Within r²SCAN with HSE06 band edges, VRh3 on top of c-BN(110) (remark: this method failed its lab check) is found to have an n-type SBH of 3.11 eV and a p-type SBH of 2.67 eV.